Calculated properties

According to r2SCAN, orthorhombic Rh2Hg2B (space group Cmcm) (remark: another defect is cheaper) has a minimum anti-site pair energy of 1.34 eV.

At the r²SCAN+rVV10 level, triclinic Cu3ZrSe3 (space group P-1) (elements: metals) shows a minimum anti-site pair energy of 1.01 eV.

At the r2SCAN level, AgRh2S4 (space group Fd-3m) shows a minimum anti-site pair energy of 1.63 eV.

According to r²SCAN+rVV10, hexagonal RbZnAs (space group P-6m2) has a minimum anti-site pair energy of 2.59 eV.

According to r2SCAN, hexagonal ScMn6Sn4Ge2 (space group P6/mmm) has a minimum anti-site pair energy of 0.53 eV.

According to r2SCAN, hexagonal Ba3ZnAl4 (space group P63mc) (elements: metals) has a minimum anti-site pair energy of -0.06 eV.

At the r2SCAN level, orthorhombic BaCaPb (space group Pnma) shows a minimum anti-site pair energy of 0.64 eV.

According to r²SCAN+rVV10, tetragonal Ag2BeSnSe4 (space group I-4) (elements: metals) has a minimum anti-site pair energy of 0.85 eV.

According to r2SCAN, tetragonal NaYTe4 (space group P4/nbm) has a minimum anti-site pair energy of 0.99 eV.

At the r2SCAN level, tetragonal CsNaS (space group P4/nmm) shows a minimum anti-site pair energy of 1.87 eV.

At the r2SCAN level, orthorhombic K2CuSb (space group Cmcm) shows a minimum anti-site pair energy of 1.72 eV.

At the r2SCAN level, orthorhombic Tm3Mg2Al (space group Cmmm) shows a minimum anti-site pair energy of -0.03 eV.

According to r2SCAN, orthorhombic BaCaSi (space group Pnma) (elements: metals) has a minimum anti-site pair energy of 0.57 eV.

At the r2SCAN level, tetragonal Mn8Co (space group I4/mmm) shows a minimum anti-site pair energy of -0.02 eV.

At the r2SCAN level, orthorhombic YWN2 (space group Pnma) shows a minimum anti-site pair energy of 3.86 eV.

At the r2SCAN level, rhombohedral Gd2LuNi9 (space group R3m) (elements: metals) shows a minimum anti-site pair energy of -0.11 eV.